{"compound": "HCHO* → HCO* + H* on the Si/Ti-terminated C54-TiSi2(131) surface (lattice parameters a < b < c)", "method": "r2SCAN+rVV10//rev-vdW-DF2", "remark": "the same calculation in rev-vdW-DF2 missed its lab check", "activation energy from the adsorbed reactant [eV]": 0.83, "transition-state energy relative to the gas-phase reactant [eV]": -1.64}
{"compound": "elementary step cyclo[CH2CH2CH2CH2CH2CH]* → cyclo[CH2CH2CH2CH2CHCH]* + H* on the Rh(100) surface", "method": "r2SCAN+rVV10//rev-vdW-DF2", "remark": "the same calculation in rev-vdW-DF2 missed its lab check", "activation energy from the adsorbed reactant [eV]": 0.29}